[RPBE//r2SCAN+rVV10] MnCl₂ (bulk) (space group R-3m), etch reaction MnCl2(s) + HNMe2(g) → MnCl(NMe2)(g) + HCl(g) (remark: only r2SCAN+rVV10 has a lab check's verdict): overall reaction energy per atom removed = 2.10 eV
[G0W0@ωB97X-D3(BJ)//ωB97X-D3(BJ)] gaseous Al(EtCp)Me, name: (ethylcyclopentadienyl)(methyl)aluminium (remark: not checked against measurements): binding energy of occupied level 1 (counted from the highest, with levels of like energy grouped) = 6.2 eV, binding energy of occupied level 2 (counted from the highest, with levels of like energy grouped) = 8.6 eV, binding energy of occupied level 3 (counted from the highest, with levels of like energy grouped) = 9.0 eV, binding energy of occupied level 4 (counted from the highest, with levels of like energy grouped) = 9.2 eV, binding energy of occupied level 5 (counted from the highest, with levels of like energy grouped) = 10.4 eV, binding energy of occupied level 6 (counted from the highest, with levels of like energy grouped) = 11.0 eV
[LAK + Landauer transport] F at the Σ3 (111)[1-10] symmetric tilt grain boundary (coherent twin) in fcc Al, substituting for Al, 1.21 solute atoms per nm² (remark: the same calculation in r2SCAN missed its lab check on pure metals' clean boundaries; the solute hardly binds there; the solute's site lies off the boundary plane; may not be converged): specific resistance added to the clean boundary's = 0.072 fΩ m², specific resistance = 0.207 fΩ m², mean electron reflection probability = 22.1 %, Landauer conductance per area = 1.069 ×10¹⁵ S/m²
[RPBE] W substituting for Si at the coherent interface of C54 TiSi2(001) with O-terminated α-quartz SiO2(0001), one solute atom per 0.59 nm², matched at 1:1 surface cells, rotated by 0.1°, SiO2 strained by -2.9% and -3.4%, with a the shortest axis and c the longest (remark: not checked against measurements; an idealized interface, with no sites tried inside the SiO2): segregation energy from a substitutional site in bulk TiSi2 (negative if bound) (most stable site) = -1.21 eV
[DD-RSH-CAM] ZnTe, Mnᵢ defect (remark: a lower state may be missing; the guest may have taken a host atom's site; spin-orbit coupling matters here, and is left out; less sure for a partly filled d or f shell; a charge may not be stable; this method missed its lab check): transition level above valence band (+2/+1) = 1.54 eV, transition level below conduction band (+2/+1) = 1.27 eV, transition level above valence band (+1/0) = 1.68 eV, transition level below conduction band (+1/0) = 1.12 eV
[ωB97M-V//r2SCAN+rVV10] CaF2(111), ligand transfer F* + Sn(acac)2 → acac* + SnF(acac), which hands acac to a top Ca atom (originally bonded to 7 F), 1.52 nm² cell (remark: r2SCAN+rVV10 missed its lab check on barriers; a higher saddle may lie on the way; a lower path may exist): activation barrier (from the adsorbed state) = 0.79 eV, transition-state energy (relative to the separated reactants) = -0.30 eV, reverse barrier (from the adsorbed products) = 0.82 eV, overall barrier (largest rise from any state to a later one, desorption included) = 1.41 eV
[r2SCAN on HSE06 geometries] ordered Hf₀.₅Zr₀.₅O₂ (space group Pc), (Sc_Hf + F_O) complex, polar orthorhombic phase, Hf and Zr in alternate (001) planes, charge +1, spin 1/2, on the O site with 2 Hf and 1 Zr at a mean 2.11 Å, about C1 symmetry, nucleus: O with 2 Zr at 2.16 to 2.27 Å and 1 Sc at 2.25 Å, with the most spin (remark: a lower, rearranged state exists; in a test radical the isotropic part was over 25% off the all-electron value): isotropic ¹⁷O hyperfine coupling a = -86.3 MHz, axial ¹⁷O hyperfine coupling b (A∥ = a + 2b) = -108 MHz
[HSE06 hybrid DFT] AlAs, Ta_Al defect, charge +2 (remark: from a small supercell, whose images affect the defect strongly): on-site force constant of Ta (in any direction) = 17.7 eV/Å²
[RPBE on r2SCAN geometries] substitutional B on the Ta site in amorphous Ta₅₀Si₂₀N₃₀, mean over sites (remark: not checked against measurements; a learned potential made the glass; sites were chosen for an easy hop of the host's atom): barrier to hop into a neighbouring Ta vacancy = 1.35 eV
[rev-vdW-DF2] reaction Si2H6* + Cl* → SiH3SiH2* + HCl* on Si-terminated PtSi(011) (axes b < a < c) precovered with 6.3 Cl per nm², 1.58 nm² cell (remark: this method missed its lab check on clean surfaces' barriers; the barrier may be too high, as the path starts above the reactants' lowest state; the surface itself rearranges; the layer rearranges into a higher form than its reference, and a lower one may exist): reverse activation barrier from the separately adsorbed products = 1.37 eV
[DD-PBE0 on HSE06 geometries] monoclinic HfO2 (space group P21/c), Ba on Hf's site next to F on O's site, charge 0, spin 1/2, on the O site with 3 Hf at a mean 2.08 Å, about C1 symmetry, nucleus: Hf with 8 O at 2.04 to 2.88 Å, 2.16 Å from the atom with the most spin (remark: this charge is never the stable one): net spin on the atom (in its Voronoi cell) = -0.007 electrons
[r2SCAN meta-GGA] amorphous indium gallium oxide with an atomic In:Ga ratio of 3:1, In atom (bonded to 5 O; 3.85 Å from the defect) at an O vacancy with one H 2.3 Å away (charge -1; as H on metal; the missing O was bonded to 4 In; the metals nearest to the vacant site are Ga at 1.6 Å, In at 2.2 Å, In at 2.3 Å, In at 2.6 Å and In at 3.7 Å) (remark: not checked against measurements; a learned potential made the glass; it may ionize in a larger cell; metals trap two of the electrons, and in HSE06 such forms are almost never as stable as charge +1; without the cell's charged background, about 0.2 eV higher per unit of positive charge; with the core hole its sign may differ): initial-state In 1s binding-energy shift (relative to its element's mean in the defect-free film) = 0.54 eV, initial-state In 1s binding-energy shift (relative to the same atom without the defect) = 0.41 eV
[optB88-vdW//rev-vdW-DF2] Ir(C₂H₄)₂(acac)* on Ir(111) with 5.6 pre-adsorbed CO* per nm², 1.61 nm² cell, acac: acetylacetonate (remark: the same calculation in rev-vdW-DF2 missed its lab check on clean surfaces): adsorption energy (negative if bound) = -1.69 eV
[RPBE//rev-vdW-DF2] SiH2I adsorbed on Ni/Si-terminated NiSi(111) precovered with 5.2 I per nm², 1.16 nm² cell (remark: the same calculation in rev-vdW-DF2 missed its lab check on clean surfaces; an adsorbed state may be short-lived): formation energy (against SiH4(g), HI(g) and H2(g)) = 0.48 eV, change in adsorption energy from the clean surface (positive if weaker) = 1.64 eV
[transition-state theory on HSE06-D3(BJ)//r2SCAN+rVV10 with a ωB97M-V cluster correction] OH-terminated α-cristobalite SiO₂(101) with 4.9 OH nm⁻² as single silanols, reaction Ge-O-H* + TiCl4 → Ge-O-TiCl3* + HCl (next cycle's ligand exchange; following O-H* + GeCl4 → O-GeCl3* + HCl and then O-GeCl3* + H2O → O-GeCl2(OH)* + HCl and then O-GeCl2(OH)* + H2O → O-GeCl(OH)2* + HCl and then O-GeCl(OH)2* + H2O → O-Ge(OH)3* + HCl; the grafted Ge is bonded to one O of the surface), 1.63 nm² cell (remark: r2SCAN+rVV10 missed its lab check on barriers): log10 of the rate constant of crossing the barrier in s⁻¹ (from the adsorbed state, 300 °C) = 6.6, log10 of the rate constant of crossing the barrier in s⁻¹ (from the adsorbed state, 400 °C) = 7.6
[HSE06 on r2SCAN geometries] amorphous indium gallium zinc oxide with an atomic ratio of In:Ga:Zn = 1:1:4, Zn atom (neighbours O at 1.91, 1.92, 2.06 and 2.06 Å; nearest metal Ga at 2.86 Å; 6.32 Å from the defect) at an O vacancy holding one H (charge 0; as H on metal; the missing O was bonded to 2 Ga and 2 Zn; nearest metals Ga at 1.8 Å, Zn at 1.8 Å, Zn at 2.5 Å, Ga at 2.6 Å and Zn at 3.3 Å) (remark: not checked against measurements; a learned potential made the glass; it may ionize in a larger cell; the isotropic part lacks core polarization; this form is never the stable one in HSE06): isotropic ⁶⁷Zn hyperfine coupling = 13.8 MHz, principal ⁶⁷Zn hyperfine value (smallest in size) = 13.3 MHz, principal ⁶⁷Zn hyperfine value (middle in size) = 13.4 MHz, principal ⁶⁷Zn hyperfine value (largest in size) = 14.7 MHz
[PBEsol on r2SCAN geometries] an extra Sn atom in amorphous Ru46W28N26, relaxed from the largest voids, mean over sites (remark: the same calculation in r2SCAN missed its lab check; a learned potential made the glass; other atoms move most in some hops; some hops don't start from their lowest state; some hops end in hardly any well; single hops understate the barrier to diffusion): barrier of the easiest single hop = 1.66 eV, solution energy at the easiest hop's saddle (against bulk Sn) = 2.02 eV
[r2SCAN meta-GGA] zinc-blende InP (space group F-43m), Ag on In's site, net spin 2 μB at charge 0 and 1 μB at charge -1 (remark: such values missed their lab check): relaxation energy (charge 0, from the geometry of charge -1) = 0.07 eV, Huang Rhys factor (charge 0, from the geometry of charge -1) = 5.1, effective phonon energy (charge 0, along the 0/-1 configuration coordinate) = 10 meV, relaxation energy (charge -1, from the geometry of charge 0) = 0.08 eV, Huang Rhys factor (charge -1, from the geometry of charge 0) = 5.6, effective phonon energy (charge -1, along the 0/-1 configuration coordinate) = 11 meV
[PBEsol on HSE06 geometries] alpha-Al₂O₃ (space group R3̄c), (Ga_Al + Ga_Al) complex, charge -1, spin 1/2, about C1 symmetry, nucleus: Al with 6 O at 1.80 to 1.99 Å, 3.72 Å from the atom with the most spin (remark: this charge is never the stable one): quadrupole coupling eQVzz/h of ²⁷Al = -4.75 MHz, net spin on the atom (in its Voronoi cell) = 0.004 electrons
[PBEsol on HSE06 geometries] wurtzite AlN (space group P63mc), Zr on Al's site next to interstitial H, charge +1, spin 1/2, about Cs symmetry, nucleus: Al with 4 N at 1.88 to 1.90 Å, 3.92 Å from the atom with the most spin, mean of 2 alike (remark: this charge is never the stable one; the sign means little, as η is near 1): quadrupole coupling eQVzz/h of ²⁷Al = 1.94 MHz
[r2SCAN with half a core hole] amorphous indium gallium zinc oxide with an atomic ratio of In:Ga:Zn = 5:1:6, O atom (of a hydroxyl; neighbours In at 2.24 Å (which has 6 O), In at 2.25 Å (5 O), Zn at 2.27 Å (5 O); H at 0.970 Å; 0.97 Å from the defect) at interstitial H (charge +1; as a hydroxyl; nearest metals In at 2.6 Å, In at 2.6 Å, Zn at 2.7 Å, Zn at 2.7 Å and In at 3.0 Å), 1 eV broadening, energy scale calibrated to ZnO's measured peak (remark: such values missed their lab check; a learned potential made the glass): onset of the O K-edge absorption (where the cross-section reaches 0.25 Mb) = 533.28 eV, centroid of the O K-edge absorption (over 528 to 548 eV) = 539.65 eV, peak energy of the O K-edge absorption (1st of 3 peaks) = 535.7 eV, peak energy of the O K-edge absorption (2nd of 3 peaks) = 538.3 eV, peak energy of the O K-edge absorption (3rd of 3 peaks) = 542.0 eV
[RPBE on r2SCAN geometries] NbSi₂ (space group P6₂22), Co_Si defect, rich limits set by the pure elements or spontaneous vacancies, ignoring other compounds (remark: not checked against measurements): solution energy (Nb-rich, Co from bulk Co) = 0.54 eV, solution energy (Si-rich, Co from bulk Co) = 1.33 eV
[RPBE//rev-vdW-DF2] CH3CHCH2 adsorbed on Ni-terminated δ-Ni2Si(100) (axes b < a < c) precovered with 13.4 Si per nm², 1.05 nm² cell (remark: the same calculation in rev-vdW-DF2 missed its lab check on clean surfaces; the surface itself rearranges): adsorption energy (negative if bound) = -0.99 eV, change in adsorption energy from the clean surface (positive if weaker) = -0.37 eV
[RPBE on r2SCAN+rVV10 geometries] polar Pca2_1 Hf₀.₅Zr₀.₅O₂(111) slab between the (0001) faces of two ruthenium electrodes shorted together, 6 cation planes thick, ordered alloy, hcp Ru strained to fit the film, abrupt single-domain model, polarization counted from cubic fluorite, with Zr in place of all the outermost cations at its top interface, polarized away from the top interface (remark: not checked against measurements): shift of the top interface's electron barrier from the stoichiometric interface's = 0.02 eV
[optB88-vdW//rev-vdW-DF2] adsorbed MoOCl₃ on the Si-terminated (110) surface of Mo₃Si at a preadsorbed Si coverage of 17.7 atoms nm⁻², 1.35 nm² cell (remark: the same calculation in rev-vdW-DF2 missed its lab check on clean surfaces; the surface itself rearranges; an adsorbed state may be short-lived; the search may have missed a lower arrangement of the layer): adsorption energy (negative if bound) = -2.83 eV, change in adsorption energy from the clean surface (positive if weaker) = 0.35 eV
[RPBE on rescaled r2SCAN geometries] HfC (space group Fm3̄m), Clᵢ defect, another low site, Cl takes a site of C and pushes that atom out, Cl next to 6 Hf and 6 C, host C displaced off the lattice sites, 0.04 Å from the nearest ideal C site (remark: not checked against measurements): relative energy (above r2SCAN's most stable site, which has Cl next to 6 Hf and 2 C, host C displaced off the lattice sites; without zero-point energy) = 0.05 eV
[r2SCAN+rVV10] wurtzite-phase Al₀.₈₆B₀.₁₄N (0001) layer between two grounded N-terminated NbN (111) contacts, 8 cation planes thick, ordered alloy with zigzag chains of the rarer cation, rock-salt NbN strained to fit the film, single domain, planes counted from the interface that the polarization points away from (remark: not checked against measurements; an electrode reconstructed; an interface reacted): out-of-plane polar cation-anion offset in cation plane 7 = 0.54 Å, out-of-plane polar cation-anion offset in cation plane 8 = 0.59 Å
[LDA on r2SCAN+rVV10 geometries] a shorted capacitor of polar (Pca21) Hf0.5Zr0.5O2 (001) between Mo(110) electrodes, 8 cation planes thick, ordered alloy, bcc Mo strained to fit the film, abrupt single-domain model, polarization counted from cubic fluorite, with Pt in place of the metal of the electrode's first plane at its top interface, polarized toward the top interface (remark: not checked against measurements; an electrode reconstructed): out-of-plane electric field in the film (negative if it opposes the polarization) = 7.5 MV/cm
[HSE06 hybrid DFT] wurtzite GaN with P on 2.08% of the anion sites, stress-free, Ga48PN47 cell, single domain (remark: not checked against measurements): piezoelectric constant e33 = 0.73 C/m², piezoelectric constant e31 = -0.40 C/m², piezoelectric constant e15 = -0.28 C/m², piezoelectric constant e31,f of a clamped film = -0.57 C/m²
[DD-PBE0 on HSE06 geometries] Si, (S_Si + Pt_Si) complex, charge +1, spin 1/2, about C1 symmetry, nucleus: Si with 1 Pt at 2.33 Å and 3 Si at 2.34 to 2.41 Å, 2.33 Å from the atom with the most spin: net spin on the atom (in its Voronoi cell) = 0.074 electrons
[HSE06 hybrid DFT] GaN, (Nᵢ + Sc_Ga) complex, charge +1, spin 1, about Cs symmetry: net spin on all the Ga atoms = 0.13 electrons, net spin on all the N atoms = 1.81 electrons, net spin on all the Sc atoms = 0.06 electrons
[DD-PBE0 on r2SCAN+rVV10 geometries] anatase-phase TiO₂ with 1 Ti replaced by Zn and 2 O replaced by F in a cell of 16 formula units, lowest arrangement found, stress-free, space group P-4m2 (remark: not checked against measurements): calculated band gap = 3.53 eV